Calculated properties

isolated slab with 6 metal-atom layers built from bulk P42/nmc HfO2 in the (110) orientation, indexed on a 3.6 × 3.6 × 5.2 Å cell, with 2 HF taken up on each face per 26 Å² cell
functional: r2SCAN+rVV10
remark: not checked against measurements; it may have no barrier to the lower form; only metastable
average surface M–F_2c bond length: 2.19 Å
mean net Bader charge of surface F coordinated to 2 metal atoms: -0.77 e
mean bond distance from surface OH to its 2 neighbouring cations: 2.15 Å
mean Bader charge q_B of surface OH species shared by 2 metal centres: -0.64 e